Relaxed structures from a DFT study of the aqueous oxidation of the Ge-Ge bond of Ge(OGeH3)(GeH3)2-GeH3 (a cluster model of germanium under its native oxide) by H2O2; 3 further explicit waters

They can include metastable forms and fragments. Learned potentials proposed many of the starting structures.

The reactants' complex (5 Ge, 20 H and 6 O atoms, singlet), relaxed in B3LYP-D4 in a continuum of water:
31
pbc="F F F"
Ge 2.021 0.344 -1.866
O 0.752 0.16 -0.556
Ge 0.956 0.719 1.209
Ge 2.726 -0.674 2.165
Ge 1.494 3.104 1.139
Ge -1.238 0.25 2.177
O -1.461 0.312 -2.889
O -1.614 0.857 -1.561
O -0.055 -2.467 -0.466
O -3.78 -0.628 -0.593
O -2.146 -2.224 -2.247
H 1.769 1.701 -2.539
H 1.777 -0.841 -2.808
H 3.39 0.285 -1.171
H 2.513 -2.144 1.753
H 2.675 -0.574 3.704
H 4.12 -0.221 1.689
H 1.652 3.634 2.578
H 2.813 3.337 0.374
H 0.366 3.887 0.437
H -1.669 -1.197 1.858
H -1.164 0.42 3.708
H -2.301 1.218 1.621
H -1.698 -0.65 -2.753
H -0.738 0.624 -1.132
H -0.459 -2.558 0.411
H 0.254 -1.527 -0.491
H -3.661 -0.831 0.347
H -3.036 -0.021 -0.811
H -1.398 -2.4 -1.624
H -2.86 -1.893 -1.661

The products' complex (5 Ge, 20 H and 6 O atoms, singlet), relaxed in B3LYP-D4 in a continuum of water:
31
pbc="F F F"
Ge 1.785 1.774 -2.303
O 0.711 0.377 -1.84
Ge -0.807 0.397 -0.836
Ge -2.249 2.266 -1.509
Ge -1.654 -1.894 -0.92
Ge 0.279 2.226 1.669
O -1.646 -0.933 2.686
O -0.197 0.652 0.871
O 0.284 -3.007 2.791
O 1.771 -1.289 1.293
O 2.082 -1.927 -1.412
H 0.908 3.036 -2.337
H 2.337 1.401 -3.687
H 2.894 1.867 -1.243
H -3.673 1.983 -0.998
H -1.743 3.591 -0.912
H -2.261 2.357 -3.045
H -3.101 -1.921 -0.397
H -0.774 -2.827 -0.074
H -1.637 -2.357 -2.39
H 1.187 1.793 2.828
H 1.012 3.078 0.624
H -1.016 2.896 2.154
H 1.504 -2.662 -1.665
H 1.099 -0.578 1.177
H 0.719 -3.09 3.653
H -1.038 -1.696 2.796
H 1.931 -1.607 0.375
H 0.894 -2.443 2.248
H 1.572 -1.11 -1.648
H -1.173 -0.354 2.05

An intermediate (5 Ge, 20 H and 6 O atoms, singlet), relaxed in B3LYP-D4 in a continuum of water:
31
pbc="F F F"
Ge 3.931 0.962 2.348
O 2.157 0.961 2.636
Ge 0.82 0.546 1.358
Ge 1.176 2.271 -0.338
Ge 1.431 -1.734 0.727
Ge -1.097 0.829 2.842
O -0.977 0.111 -0.364
O -2.007 -0.805 0.114
O -3.759 -0.958 -1.674
O -0.156 -0.856 -2.612
O -2.483 -0.988 -3.793
H 4.581 0.18 3.507
H 4.221 0.282 0.993
H 4.423 2.424 2.337
H 2.502 3.021 -0.067
H 0.038 3.316 -0.323
H 1.255 1.684 -1.764
H 2.23 -1.772 -0.593
H 0.179 -2.625 0.531
H 2.296 -2.4 1.823
H -1.666 -0.524 3.319
H -2.238 1.615 2.163
H -0.661 1.615 4.101
H -4.3 -0.15 -1.627
H -1.538 -1.652 0.246
H -3.247 -0.973 -2.623
H -3.031 -0.904 -0.917
H -0.457 -0.476 -1.709
H 0.48 -0.211 -2.956
H -1.537 -0.947 -3.438
H -2.567 -1.842 -4.247

An intermediate (5 Ge, 20 H and 6 O atoms, singlet), relaxed in B3LYP-D4 in a continuum of water:
31
pbc="F F F"
Ge 1.868 2.366 -3.285
O 1.673 2.173 -1.511
Ge 0.662 0.8 -0.644
Ge 1.821 -1.197 -1.443
Ge 1.116 1.606 1.613
Ge -1.565 1.271 -1.555
O -0.146 -1.705 1.353
O -0.781 -0.81 0.379
O -1.578 -1.305 3.372
O -2.579 1.103 2.626
O -0.364 -3.964 0.165
H 1.063 1.264 -4.008
H 1.344 3.764 -3.674
H 3.37 2.243 -3.618
H 2.485 -1.972 -0.284
H 0.847 -2.17 -2.147
H 2.935 -0.832 -2.453
H 0.015 2.6 2.056
H 2.46 2.369 1.657
H 1.176 0.484 2.669
H -1.492 2.485 -2.511
H -2.153 0.086 -2.352
H -2.579 1.628 -0.443
H -0.235 -2.642 0.946
H -0.743 -1.622 2.212
H -1.994 -0.429 3.147
H 0.185 -4.668 0.547
H -2.624 1.055 1.656
H -2.315 -1.931 3.458
H -1.88 1.756 2.794
H 0.009 -3.808 -0.72
